LDA gives the (10-10) surface of Y3RhPd2Sn3 (P-62m) (19.5 Å film) an E_vac − E_F of 3.09 eV.

LDA gives MnPd8V2 (001) (C2/m) (11.7 Å thin film) an E_vac − E_F of 4.38 eV.

LDA predicts that the (10-10) surface of Mg3CuAl3Ge2 (P-62m) (5.8 Å film) (remark: doubtful) has an E_vac − E_F of 4.33 eV.

MS-B86bl predicts that the (10-10) surface of ZrAu2Al (P63/mmc) (11.5 Å film) has an E_vac − E_F of 3.91 eV.

HSE06 predicts that fcc Ag (311) (15.9 Å thin film) has an E_vac − E_F of 3.98 eV. Experimentally, Ag (Fm-3m) has a work function of 4.52 eV.

r2SCAN gives InMgSr3 (001) (Cmcm) (8.7 Å thin film) an E_vac − E_F of 2.94 eV.

r2SCAN+SOC predicts that PtSrZn (100) (P4/nmm) (8.7 Å thin film) has an E_vac − E_F of 3.13 eV.

r2SCAN gives tetragonal Al3Zr (100) (6.0 Å thin film) an E_vac − E_F of 4.38 eV. As measured, Al3Zr (phase not stated) has a work function of 3.31 eV (1400 K, approximate).

HSE06 gives Si4Sr5 (010) (C2/m) (9.6 Å thin film) an E_vac − E_F of 3.15 eV.

LDA predicts that the (101) surface of NiSi (P4/mmm) (10.1 Å film) has an E_vac − E_F of 4.88 eV. In the lab, NiSi (Pnma) shows a work function of 4.82 eV.

rVV10 gives a two-dimensional (2D) nanosheet of Pt2S4Te2V (C2/m) (thickness 1 layer) (remark: doubtful: the cells may differ in a second way, such as a distortion that only some of them made, so their differences needn't come from the stated change) an E_vac − E_F of 5.33 eV.

PBEsol predicts that CoRh (110) (P4mm) (3.7 Å thin film) has an E_vac − E_F of 4.97 eV.

rMS-RPBEl predicts that CuGaRhTa (110) (F-43m) (10.8 Å thin film) has an E_vac − E_F of 4.53 eV.

HSE03 predicts that Rh2Y2Zn (010) (Immm) (8.7 Å thin film) has an E_vac − E_F of 3.35 eV.

PBEsol predicts that the (110) surface of Ba2IrAuGe (P4/nmm) (6.5 Å film) has an E_vac − E_F of 2.53 eV.

EV93 gives the (100) surface of W3Al8 (C2/m) (8.9 Å film) an E_vac − E_F of 3.87 eV.